DFT results

PBE0-D3(BJ) gives the gas-phase reaction BHCl2 → BHCl + Cl an interatomic distance from boron to the chlorine atom of the leaving ligand in the reactant of 1.734 Å, a total Wiberg-Mayer bond index to the leaving ligand of 1.27, a relaxed force constant of the cleaved bond, before cleavage of 369 N/m, an atoms-in-molecules (AIM) charge on the leaving ligand in the reactant of -0.70 e and a vertical electronic dissociation energy (unrelaxed fragments) of 517 kJ mol⁻¹. B2GP-PLYP-D3(BJ)//ωB97X-D3(BJ) gives the splitting of a free SiBr3 molecule into neutral SiBr2 and Br fragments (remark: not checked against measurements) a bond dissociation energy at 0 K of 2.21 eV. r2SCAN-D4//ωB97X-D3(BJ) gives the gas-phase dissociation Zn(CH2SiMe3)Cl → Zn(CH2SiMe3) + Cl (remark: not checked against measurements) a bond dissociation energy at 0 K of 4.64 eV. r2SCAN-D4//ωB97X-D3(BJ) gives dissociative electron attachment to gas-phase WOCl4 yielding WOCl3⁻ + Cl (remark: not checked against measurements) a thermodynamic threshold (T = 0 K) of 0.93 eV. LAK on r2SCAN geometries gives an O atom (bonded to 1 In and 2 Ga; 2.98 Å from the defect) at an O vacancy holding one H (charge +1; as H on metal; the missing O was bonded to 1 Ga and 2 Zn; nearest metals Ga at 1.8 Å, Zn at 2.1 Å, Zn at 2.8 Å, In at 3.1 Å and Ga at 3.7 Å) in amorphous InGaZnO4 of low density (4.75 g/cm³) (remark: such values missed their lab check; a learned potential made the glass) a ¹⁷O quadrupole coupling constant (C_Q) of 3.99 MHz. ωB97M-V/SMD//B3LYP-D4 with 12 explicit outer waters predicts that the reaction [CdCl(H2O)5]⁺ + Cl⁻ ⇌ [CdCl2(H2O)4] + H2O in aqueous solution (remark: this method missed its lab check; the method's mean absolute error on like measurements is 1.8 log units) has a log10 of the association constant at 25 °C of -2.3 and a standard Gibbs energy of reaction (ΔrG°) at 25 °C of 13.0 kJ mol⁻¹. optB88-vdW//rev-vdW-DF2 predicts that RhCl(PF3)2 adsorbed on Rh(111) with a precoverage of 5.7 NH nm⁻² (1.57 nm² cell) (remark: the same calculation in rev-vdW-DF2 missed its lab check on clean surfaces) has an adsorption energy E_ads (negative = bound) of -3.23 eV. PBE0-D3(BJ)//ωB97X-D3(BJ) gives the dissociative (e,2e) reaction of gas-phase NiO2 leading to neutral NiO and the O⁺ ion (remark: not checked against measurements; a ground state's spin is unsure) a thermodynamic threshold (T = 0 K) of 16.91 eV. DFT (r2SCAN) predicts that an O atom (bonded to 2 In, 1 Ga and 1 Zn; to 2 In and 1 Ga without the defect; 2.76 Å from the defect) at an O vacancy (charge 0; the missing O was bonded to 3 In and 1 Zn; nearest metals In at 1.8 Å, Zn at 1.8 Å, In at 2.5 Å, In at 3.1 Å and Zn at 3.6 Å) in non-crystalline In–Ga–Zn oxide with [In]:[Ga]:[Zn] = 4:2:3 (remark: such values missed their lab check; a learned potential made the glass) has a ¹⁷O quadrupole coupling constant (C_Q) of 2.86 MHz and a quadrupolar asymmetry parameter ηQ of 0.52. rev-vdW-DF2 with spin-orbit coupling predicts that rhombohedrally stacked 8-layer WSe2 with the layer sequence AbA BcB CaC AbA BcB CaC AbA BcB (sites lettered from the bottom, anions in capitals) (remark: not checked against measurements) has a K-point valence band edge referenced to the upper vacuum level of -5.085 eV, a projected weight of the highest-energy valence band state on layer 1 from the bottom of 0.00 %, a projected weight of the highest-energy valence band state on layer 2 from the bottom of 0.00 %, a projected weight of the highest-energy valence band state on layer 3 from the bottom of 0.00 %, a projected weight of the highest-energy valence band state on layer 4 from the bottom of 0.00 % and a projected weight of the highest-energy valence band state on layer 5 from the bottom of 0.00 %. HISS predicts that a H_i center in α-quartz silicon dioxide (net spin 1 μB at charge 0 and 0 μB at charge -1) (remark: one charge is never the lowest (negative U)) has a mass-weighted atomic displacement between the relaxed 0 and -1 charge states of 4.57 amu^½ Å and a largest shift in atomic position between the relaxed 0 and -1 charge states of 0.60 Å. HSE06-D3(BJ)//r2SCAN+rVV10 gives the ligand transfer F* + AlCl(CH3)2 → CH3* + AlFCl(CH3), which hands CH3 to a top Al atom (originally bonded to 4 F and 2 O) on non-crystalline AlOF (1.39 nm² cell) (remark: not checked against measurements; one site of one small amorphous model; the starting site has a lower form) a reaction energy from the separated reactants to the separated products of 0.26 eV, a ΔE from separated reactants to adsorbed products, prior to desorption of -1.98 eV and an energy change on desorption of the gaseous product of 2.23 eV. DFT (r2SCAN) predicts that Ti at the Σ5 (210)[001] symmetric tilt grain boundary in fcc Cu (substituting for Cu, 1.17 solute atoms per nm²) (remark: the solute changed the boundary's structure) has a minimum Ti-Cu internuclear distance of 2.51 Å, a Q_Bader of solute Ti of 1.44 e and a normal expansion relative to the clean grain boundary of 0.00 Å. r2SCAN+rVV10//rev-vdW-DF2 gives the dissociation step *CH3CH(C)NC(CH3)NCH(CH)CH3 → *CH3CH(C)NC(CH3)N + *CH3CHCH on the (0001) facet of Co (remark: not checked against measurements; its magnetic state may differ from rev-vdW-DF2's) a ΔrE for separately adsorbed species of -0.32 eV. HSE06 on r2SCAN+rVV10 geometries predicts that O-deficient, Ba-doped monoclinic ZrO2 (P21/c), 3.12% of cation sites holding Ba and 1.56% of O sites empty for charge neutrality (stress-free, one quasi-random Zr31BaO63 cell) (remark: not checked against measurements) has a theoretical band-gap energy (counting any defect levels) of 5.2 eV. B3LYP-D4/C-PCM predicts that the aqueous cleavage of the Ge-F bond of [GeF5-F]²⁻ by OH⁻ (3 further explicit waters, etchant at 1 mol/L, dissociative path) (remark: this method missed its lab check; continuum solvation is poor at so high a charge; rough, as its top isn't a saddle) has a Gibbs free energy at 25 °C of the upper point relative to the lower point (points taken from the ωB97M-V barrier) of 139.5 kJ mol⁻¹.